Simulation summary

Crystal  Space group  Method  Result
PtN2  Pa-3  HSE06 hybrid DFT  calculated smallest direct gap 2.82 eV; calculated E$_{gap}$ with SO coupling 2.53 eV
SrBe4SnO7  P63mc  HSE06 hybrid DFT  calculated smallest direct gap 6.49 eV; calculated E$_{gap}$ with SO coupling 6.49 eV
O10 Si2 Sn1 Sr2 Zr1  #2  r2SCAN meta-GGA  calculated smallest direct gap 4.89 eV
thallium gallium nitride (TlGa$_3$N$_4$)  #121  HSE06 hybrid DFT  calculated smallest direct gap 1.50 eV; calculated E$_{gap}$ with SO coupling 1.49 eV; D$_{calc}$ 7.73 g cm⁻³; ΔE vs. competing phases 308 meV/atom
Ga1 Ge1 Te1  #186  HSE06 hybrid DFT  calculated smallest direct gap 0.88 eV
Li2Mg2O3  R-3m  HSE06 hybrid DFT  calculated smallest direct gap 6.52 eV
S1 Si1 Te1  #24  HSE06 hybrid DFT  calculated smallest direct gap 1.82 eV; calculated E$_{gap}$ with SO coupling 1.85 eV
As3 Ga7 O18  #2  r²SCAN+rVV10  calculated smallest direct gap 2.09 eV